r²SCAN run on SnGeSi (P3m1), -2% biaxial strain in the (0001) plane finished: perpendicular strain ε_⊥ along the (0001) normal = 0.859 %